Simulation summary

compound & space group & method & result \\
\hline
tetragonal rubidium platinum bromide (Rb$_{2}$PtBr$_{4}$) & I4/mmm & r2SCAN+rVV10 shifted to the HSE06 gap & static refractive index n(0) 1.79; optical permittivity ε$_{opt}$ 3.21; RI at 589 nm 1.84; long-wavelength birefringence 0.207; refractive-index anisotropy at 589 nm 0.237; V-number 25 \\
orthorhombic Cu$_{2}$AlTeSe$_{2}$ & Cmc2$_{1}$ & hybrid DFT (HSE06) & calculated energy band gap 0.0 eV \\
orthorhombic yttrium palladium germanide (Y$_{2}$Pd$_{3}$Ge$_{4}$) & Cmce & DFT (r2SCAN) & average volume per atom 18 Å³ per atom \\
Pd5Pt2In2 & C2/m & DFT (r2SCAN) & L* (CIELAB colour) 81; redness (a*) 1; color parameter b* 4; C*$_{ab}$ 4 \\